compound, space group, case, functional, remark, maximum zone-center phonon frequency (no LO-TO splitting) [cm^-1]
K2Ag2TiSe4, C222, -, SevenNet-l3i5+D3(BJ) (machine-learned potential), without LO-TO splitting, 301
C4H6N2Te2Ge, Pmmn, at 3 GPa, rVV10, without LO-TO splitting, 3080
NdCuIn3, I4mm, -, MACE-MPA-0 (machine-learned potential), without LO-TO splitting, 217
CaPt2AlSi, P4/nmm, -, r2SCAN, without LO-TO splitting, 358
C5H4Br2OS2, C2/c, at 3 GPa, rVV10, without LO-TO splitting, 3137
In3Al2Ga2Sb2As5, Cm, -, PET-OMat-S (machine-learned potential), without LO-TO splitting, 330
VCrNi12In2, I4/mmm, -, PET-OMat-S (machine-learned potential), without LO-TO splitting, 284
TaCoCu4, F-43m, -, MACE-MPA-0 (machine-learned potential), without LO-TO splitting, 345
C5H4N2O2, P2_1/m, at 4 GPa, rVV10, without LO-TO splitting, 3257
Pd4Cd3Al, I4/mmm, -, MACE-MPA-0 (machine-learned potential), without LO-TO splitting, 217
Ba3Ag2Sb4, C2/m, -, PBEsol, without LO-TO splitting, 160
RuGeO4, Cmmm, -, BEEF-vdW, without LO-TO splitting, 739
Rh4Pt, R-3m, -, PET-OMat-S (machine-learned potential), without LO-TO splitting, 228
Ga2AlAs3, Cm, -, PET-OMat-S+D3(BJ) (machine-learned potential), without LO-TO splitting, 374
ordered Hg0.5Cd0.5S0.5Te0.5, R3m, "+2% biaxial strain in the (0001) plane, other dimensions held", r2SCAN, without LO-TO splitting, 246
Ba2P2O7, C2/m, -, MACE-MPA-0 (machine-learned potential), without LO-TO splitting, 1024
CH3N3O2Se, P-1, at 4 GPa, rVV10, without LO-TO splitting, 3128
Sc2Mn2Ga2C, C2/m, -, MACE-MPA-0 (machine-learned potential), without LO-TO splitting, 599
Hf2TaTiCr8, P-4m2, -, PBEsol, without LO-TO splitting, 394
Mg2YSbO6, R3, -, PBEsol, without LO-TO splitting, 683
FeSbP, Pmn2_1, -, PBEsol, without LO-TO splitting, 422
COSe, R3m, +3% biaxial strain in the (10-10) plane, r²SCAN+D3(BJ), without LO-TO splitting, 2013
TaAg5, C2/m, -, EAM (force field), without LO-TO splitting, 168
ordered AlSe0.5S0.5, P2_1/m, -, rev-vdW-DF2, without LO-TO splitting, 471
Sc4RhCo2Zn, R-3m, -, PET-OMat-S (machine-learned potential), without LO-TO splitting, 260
Zr3Pd2PtIn3, P-62m, -, PBEsol, without LO-TO splitting, 201
Ca2CrAs3, P-1, -, PBEsol, without LO-TO splitting, 359
PtCu6, R-3, -, PBEsol, without LO-TO splitting, 234
Ru2Ni3PtAl6, P4/mmm, -, PET-OMat-S (machine-learned potential), without LO-TO splitting, 397
KSc2Cl6, P-31m, -, PET-OMat-S (machine-learned potential), without LO-TO splitting, 309
WV3O8, Immm, -, PET-OMat-S (machine-learned potential), without LO-TO splitting, 811
Ag5Al4, Immm, -, PET-OMAD-S (machine-learned potential), without LO-TO splitting, 299